LAK on r²SCAN geometries predicts that an O atom (neighbours Zn at 1.96 Å (which has 4 O), Zn at 1.98 Å (5 O), In at 2.08 Å (4 O), Zn at 2.13 Å (4 O); 3.28 Å from the defect) at an O vacancy (charge +1; the missing O was bonded to 2 In and 1 Ga; nearest metals In at 1.1 Å, In at 2.4 Å, Ga at 2.9 Å, Ga at 3.3 Å and Zn at 3.7 Å) in InGaZnO4 (amorphous, quench rate = 270 K/ps) (remark: a learned potential made the glass; the structure isn't a minimum in HSE06; this form is never the stable one in HSE06) has a Ns↑ − Ns↓ in the atom's PAW sphere of 0.006 electrons and an α minus β p-electron population in the atom's PAW sphere of 0.071 electrons.
LDA on r²SCAN+rVV10 geometries predicts that an isolated GaN(0001) slab of 2 cation planes built from the P6_3mc wurtzite phase ((2×2) cell, OH⁻(ads) on the (+) face, H⁺(ads) on the (−) face, 3 of each per 35 Å²) (remark: not checked against measurements; rough, as the bare film leaves this phase) has an E_ads per charge pair put on the faces of the bare film by taking up H2O (negative if favourable) of -1.870 eV.
r²SCAN+rVV10//rev-vdW-DF2 predicts that an adlayer of Al(CH3) on Cu(111) (0.9 nm² cell) (remark: not checked against measurements; the surface itself rearranges; at best metastable in rev-vdW-DF2) has a mean formation energy per adsorbate at 12.2 per nm², against Al(s), CH4(g) and H2(g) of 0.53 eV.
r²SCAN predicts that polar Pca2₁ Hf0.5Zr0.5O2 containing La on 6.25% of cation sites together with compensating O-site vacancies on 1.56% of O sites ((001)-oriented film at 0% epitaxial strain, biaxial, one Hf15Zr15La2O63 special quasirandom structure, uniform switching through the t-phase) (remark: the same calculation in r2SCAN+rVV10 missed its lab check; the tetragonal structure is distorted; real films switch at far lower fields) has an ideal coercive field from the steepest point of the switching energy profile, forward of 9.8 MV/cm and a homogeneous-switching coercive field from the path's steepest slope, backward of 6.6 MV/cm.
HSE gives an As dangling bond (backed by one As, one Ga and one In) with S in place of the As near the interface of Al2O3 on As-terminated In0.5Ga0.5As(001) (at a depth of 0.9 Å in In0.5Ga0.5As, measured from interface 1 between its upper As-terminated (001) face and Al2O3) (remark: one site in one model) a total spin magnetization in charge state 0 of 0.00 μB, a closest-neighbor bond length of the S atom, to As, charge state 0 of 2.386 Å and a partial charge of the sulfur atom from intrinsic atomic orbitals, charge state 0 of -0.27 e.
r²SCAN on r²SCAN+rVV10 geometries predicts that a freestanding (-111)-oriented monoclinic HfO2 (P21/c) thin film with a thickness of 6 cation layers (clean film with 2 In on the Hf sublattice and 1 O vacancy per cell (A = 44 Å²), In in the second-outermost cation layer) (remark: not checked against measurements) has a solution energy (taking up bixbyite In2O3 and giving off monoclinic HfO2) of 0.989 eV per In and a change in E_vac(dopant side) − E_vac(far side) due to doping of 0.08 eV.
GGA-PBEsol gives the Cu_{i} defect in Cu3Al [No. 59] (a < b setting) (remark: the same calculation in r2SCAN missed its lab check on diffusion in compounds) a migration barrier along the a axis of 0.09 eV, an Ea for diffusion ∥ a, including the formation energy, stoichiometric material at 300 °C of 3.32 eV, a migration barrier along b of 0.05 eV, a total diffusion barrier along the b axis including defect formation, at stoichiometry and 300 °C of 3.27 eV, an activation energy for migration along [001] of 0.20 eV and an activation energy for diffusion along c (formation + migration), stoichiometric crystal at 300 °C of 3.43 eV.
RPBE ΔSCF on r²SCAN+rVV10 geometries predicts that a Sn atom (bonded to 4 N, and to 2 Rh of the surface) of intact adsorbed Sn(NMe2)4 on clean (111) surface of rhodium (surface concentration Γ = 1.01 nm⁻²) (remark: not checked against measurements; partly dissociated, with a bond stretched by over 18%; at best metastable, as a reacted form is lower) has a core-level Sn 3d5/2 binding-energy shift (relative to Sn bonded to 4 N in gaseous Sn(NMe2)4, after adding the adsorbate-free surface's work function) of -1.31 eV.